[rVV10] monoclinic PdSnS₄ (P2/m), 2D slab, 2-layer: calculated band gap = 0.68 eV
[DFT-PBEsol] TiAl2 (I41/amd), (001) surface, 12.1 Å film: mean density of states in a window of roughly ±0.2 eV centred on E_F = 0.488 states/eV per atom
[DFT-PBEsol] monoclinic Mg₄CuGa (C2/c), (001) facet, 4.8 Å thick film: surface energy per unit area = 0.92 J m⁻²
[DFT-PBEsol] tetragonal Sc₃AgIn₂ (P4/mmm), neutral missing Ag atom, calculated in a cell of 24 atoms: mean density of states in a window of roughly ±0.4 eV centred on E_F = 0.892 states/eV per atom
[LAK] trigonal Pb₃SSe₂ (P3̄m1), (112̄0) facet, 8.5 Å thick film: conduction band minimum below the vacuum level = 3.17 eV
[DFT-r2SCAN] trigonal Mg₂Ti₄CN (P3̄m1), P at the C position, 1 out of 4: mean density of states in a window of roughly ±0.4 eV centred on E_F = 0.626 states/eV per atom
[DFT-r2SCAN] antifluorite Li2S (Fm-3m), (110) surface, 22.1 Å film (remark: doubtful): calculated E_g^dir = 3.965 eV
[DFT-r2SCAN] tetragonal WMo₂Cr (P4mm): atomic volume = 14.7 Å3/atom
[DFT-PBEsol] triclinic Ti₂Co₃NiSiGe₃ (P1): atomic volume = 13.3 Å3/atom
[sX-LDA] monoclinic MnPtSe₄ (C2/m), 2D slab, 1 monolayer (remark: not the ground state): net spin moment = 0.50 μB per atom
[DFT-HSE06] VMo2CrN4 (P3m1), neutral V-on-Mo antisite (site 1 of 2), 32-atom cell: mean density of states in a window of roughly ±0.4 eV centred on E_F = 0.215 states/eV per atom, spin polarization near the Fermi level = -5.76 %, total spin magnetic moment of the cell = 5.706 μ_B, maximum atom-resolved spin moment = 2.362 μ_B
[DFT-HSE06] Fr2YInI6 (Fm-3m): calculated widest DOS gap near the Fermi level E_F = 3.320 eV, calculated energy gap between occupied and unoccupied states = 3.320 eV
[rev-vdW-DF2] orthorhombic CaMg₂Rh (Cmcm), neutral Rh-on-Mg antisite defect, calculated in a cell of 32 atoms: mean density of states in a window of roughly ±0.4 eV centred on E_F = 0.557 states/eV per atom
[DFT-r2SCAN] tetragonal Zr₂PtGe₂ (P4/mbm), (100) facet, 13.1 Å thick film: average distance from each atom to its closest neighbor = 2.626 angstrom, slab thickness d between the centres of the outermost atoms = 12.08 angstrom, separation of the closest pair of atoms = 2.487 angstrom
[AM05] TiSn₃S₂Se₆, Te at the S position (next to 2 Sn and 1 Ti) in a sheet, dopant: Te, 12.5%: conduction band minimum below the vacuum level = 5.80 eV
[DFT-PBEsol] tetragonal Zr₃Fe₂Cu (P4/mmm), (110) facet, 6.6 Å thick film: surface energy per unit area = 1.91 J m⁻²
[DFT-r2SCAN] tetragonal germanium(IV) sulfide (I4̄2d): stiffness matrix element C44 = 28.73 GPa, VRH Poisson's ratio = 0.224, polycrystalline longitudinal elastic wave velocity v_l = 3.842 km/s, speed of sound (shear waves, polycrystal) = 2.292 km/s, Debye characteristic temperature from elastic data = 261.5 K; vs observed: GeS2 (amorphous): Debye temperature 170 K (low-temperature limit)
[HISS] tetragonal ordered Ta₀.₆₂₅Nb₀.₃₇₅C (P4/mmm), neutral missing Ta atom (site 2 of 2), calculated in a cell of 32 atoms: mean density of states in a window of roughly ±0.4 eV centred on E_F = 0.247 states/eV per atom
[WC] tetragonal MgPtGa₃ (I4mm), (100) facet, 5.7 Å thick film (remark: doubtful): mean density of states in a window of roughly ±0.2 eV centred on E_F = 0.489 states/eV per atom
[BLYP] tetragonal Hf₅N₄ (I4/m), (100) facet, 7.1 Å thick film (remark: doubtful: it includes the strain energy of another functional's geometry): surface energy per unit area = 1.75 J m⁻²
[SCAN+rVV10] monoclinic Ga₈TaTe₇ (Pm), middle dopant–dopant configuration (remark: doubtful: it includes the strain energy of another functional's geometry): defect–defect interaction energy (negative if attractive) = -1.342 eV
[DFT-HSE06] monoclinic ordered In₀.₅Ga₀.₁₂₅Al₀.₃₇₅P (Cm), neutral P-on-In antisite defect (site 2 of 3), calculated in a cell of 32 atoms: calculated widest DOS gap near the Fermi level E_F = 0.756 eV, calculated energy gap between occupied and unoccupied states = 0.628 eV
[DFT-PBEsol] Zr2RhPt3Si4 (P-4m2), neutral Si vacancy (site 1 of 3), 40-atom cell, from the pure elements: defect formation enthalpy ΔH_f = 2.10 eV
[WC] orthorhombic MgNi₅ (Cmmm): net spin moment = 0.34 μB per atom
[DFT-r2SCAN] orthorhombic ordered In₀.₅Sc₀.₅N (Pmc2₁), (010) facet, 18.3 Å thick film: conduction band minimum below the vacuum level = 3.84 eV
[MS0] cubic PtNiAl₂ (Fm3̄m), (110) facet, 10.5 Å thick film: electron work function = 4.87 eV
[PET-MAD-S 1.6 (machine-learned potential)] monoclinic YSc₅P₆ (C2/m): Hill shear modulus = 70.71 GPa, isotropic Young's modulus in the Voigt–Reuss–Hill (VRH) scheme = 169.6 GPa, VRH Poisson's ratio = 0.199, polycrystalline longitudinal elastic wave velocity v_l = 7.296 km/s, speed of sound (shear waves, polycrystal) = 4.470 km/s, Debye characteristic temperature from elastic data = 545.5 K
[DFT-PBEsol] trigonal Hf₆O (P3̄1m), neutral interstitial N atom, hafnium-rich, 28 atoms/cell: defect formation enthalpy ΔH_f = -3.76 eV
[DFT-PBEsol] tetragonal Hf₅Se₄ (I4/m), (110) facet, 14.6 Å thick film: mean density of states in a window of roughly ±0.2 eV centred on E_F = 0.500 states/eV per atom
[DFT-r2SCAN] orthorhombic Mg₃Ga (Pmmn), neutral missing Ga atom, calculated in a cell of 32 atoms: mean outward relaxation of the nearest neighbours around the defect = -0.013 angstrom, greatest distance moved by any host atom = 0.119 angstrom
[DFT-PBEsol] RbNbCl6 (R-3) (remark: doubtful): m_e* = 1.85 m0
[DFT-PBEsol] Ca3Ag3AsP2 (P-6): atomic volume = 19.6 Å3/atom